DFT results

compound  space group  method  remark  result
Fm-3m Cu(100) on P63mc GaN(10-10), fit 2  -  r²SCAN+rVV10  this method failed a lab check: work of separation  work of separation W_sep 2.13 J/m2
Im-3m Na(110)/P6_3/mmc Ti2InN(0001) junction  -  r²SCAN+rVV10  -  work of separation W_sep 1.45 J/m2; d_min (film–substrate) 2.99 Å; contact potential difference V_CPD -2.00 eV
P6_3mc CdSe(11-20)/C2/c SrGeO3(10-1) heterointerface, lattice match 2  -  r²SCAN+rVV10 with HSE06 band edges  -  Ev(CdSe) - Ev(SrGeO3) 2.80 eV; Ec(CdSe) - Ec(SrGeO3) -1.01 eV
La2ZnO4  Pnma, no. 62  DFT-r2SCAN  -  work of adhesion at the interface with Ag(111) calculated with the r2SCAN functional 0.40 J/m2; specific interfacial energy in contact with silver (111) using the r2SCAN functional 1.21 J/m2; r2SCAN wetting ratio with Ag(111) 0.22